Computed values

Q: What does HSE06 + SOC give for mobile holes (h⁺) in BaAsF (Cmcm)?
A: The peak relaxation-time-normalized power factor at 300 K is 1.2 ×10¹⁰ W/(m K² s) and the peak relaxation-time-normalized power factor at 900 K is 0.00082 ×10¹⁰ W/(m K² s).

Q: What does r²SCAN + SOC give for mobile holes (h⁺) in BeLiSb (P6_3mc) (remark: The undoped crystal's own electrons and holes change the coefficient by 10 μV/K or more up to 10¹⁸ per cm³ at 900 K, and the second set's often at heavier doping and lower temperature too. Those values hang on the gap, and on giving electrons and holes the same relaxation time. r2SCAN usually makes a gap too narrow. HSE06 gives these bands a gap of 1.12 eV)?
A: The maximum S²σ/τ at 300 K for abs(S) ≥ 100 μV/K is 3.8 ×10¹⁰ W/(m K² s).

Q: What does HSE06 + SOC give for electrons in Mg2NiH4 (C2/c)?
A: The maximum S²σ/τ at 600 K for abs(S) ≥ 100 μV/K is 31 ×10¹⁰ W/(m K² s).

Task: estimate the r²SCAN + SOC result for conduction-band electrons in FeSi-type osmium monosilicide (remark: The undoped crystal's own electrons and holes change the coefficient by 10 μV/K or more up to 10¹⁸ per cm³ at 300 K, up to 10²⁰ at 600 K and up to 10²¹ at 900 K, and the second set's often at heavier doping and lower temperature too. Those values, of which some even have their sign reversed, hang on the gap, and on giving electrons and holes the same relaxation time. HSE06 gives these bands a gap of 0.77 eV).
Answer: peak relaxation-time-normalized power factor at 300 K 23 ×10¹⁰ W/(m K² s), peak relaxation-time-normalized power factor at 600 K 48 ×10¹⁰ W/(m K² s) and peak relaxation-time-normalized power factor at 900 K 57 ×10¹⁰ W/(m K² s)